Simulation summary

a vacant Si site near the SiO$_{2}$/4H-SiC interface, SiO$_{2}$ on both polar faces (1.3 Å from the SiO$_{2}$/4H-SiC(000-1) interface (C face, interface 2), on the SiC side, site bonded to 4 C) was studied in hybrid DFT (HSE06) (remark: one site in one model; a metastable level; the defect moves or rebonds away from this site; this method missed its lab check), where its trap energy E$_{T}$ − E$_{V}$ for the +1/0 transition, with E$_{V}$ of 4H-SiC equals 2.62 eV, its +1/0 ionization level below the CBM of 4H-SiC equals 0.51 eV, its +1/0 trap level above the valence band edge of amorphous SiO$_{2}$ equals 4.99 eV, its E$_{CBM}$(a-SiO$_{2}$) − ε(+1/0) equals 2.48 eV, its trap energy E$_{T}$ − E$_{V}$ for the 0/-1 transition, with E$_{V}$ of 4H-SiC equals 2.48 eV and its 0/-1 ionization level below the CBM of 4H-SiC equals 0.66 eV.